amorphous Al2O3 film surface with an areal OH density of 7.2/nm², reaction O-[C2H6ClSi]* + MoCl5 → O-MoCl4* + [C2H6ClSi]Cl at a full inhibitor layer of dichlorodimethylsilane (bound by SiMe2Cl2 + H* → SiC2H6Cl* + HCl; 3.6 per nm²), less one molecule per cell,, 1.11 nm² periodic slab, gas held at 10 Pa by transition-state theory on HSE06-D3(BJ)//r2SCAN+rVV10 (remark: not checked against measurements; an unconfirmed saddle; one patch of a glass that a learned potential made; the slab has a lower form; with estimated vibrations) => log10[k(400 °C)/s⁻¹] for the adsorbed precursor state reacting 0.4
non-crystalline Si3N4 with 4.3 surface NH2 and 4.3 surface NH per square nanometer, reaction W(CO)6 → WC6O6* (in which the surface's Si-N bond parts), 1.16 nm² periodic slab, gas held at 10 Pa by transition-state theory on ωB97M-V//r2SCAN+rVV10 (remark: r2SCAN+rVV10 missed its lab check on sticking probabilities; its edge-sharing tetrahedra may be unusually reactive; one patch of a glass that a learned potential made; the slab has a lower form) => log10[k(250 °C)/s⁻¹] for the adsorbed precursor state reacting -2.3